Calculated properties

At the vdW-DF-cx level, RbLiWO4 (space group P31c) (remark: doubtful) shows a hole eff. mass (directional harmonic avg.) of 3.528 m_0. At the GGA-PBEsol level, B5NPAs3 (space group Imm2) (remark: doubtful: the gap is so narrow that the bands may be inverted) shows a hole eff. mass (directional harmonic avg.) of 0.277 m_0. At the rVV10 level, TiSHI (space group R3m) shows a hole eff. mass (directional harmonic avg.) of 2.178 m_0, a G_Hill of 23.73 GPa, a Young's modulus (Voigt–Reuss–Hill average) of 60.95 GPa, an elastic constant C11 of 143.3 GPa and an elastic constant C12 of 46.63 GPa. According to TASK, Nb2SbO7F (space group Cmmm) has a hole eff. mass (directional harmonic avg.) of 2.186 m_0. According to HLE16, RbHg2ScTe4 (space group I222) has a hole eff. mass (directional harmonic avg.) of 2.567 m_0. At the TASK level, C16H11BrO (space group P21/c) (pressure: 3 GPa) shows a hole eff. mass (directional harmonic avg.) of 2.851 m_0. At the r2SCAN meta-GGA level, In5Br4I (space group C2/m) ([001], [010] shear strain component = +2.4%) (remark: doubtful) shows a hole eff. mass (directional harmonic avg.) of 0.304 m_0. According to r2SCAN meta-GGA, KAcCl4 (space group Fd-3m) (remark: doubtful) has a hole eff. mass (directional harmonic avg.) of 5.420 m_0.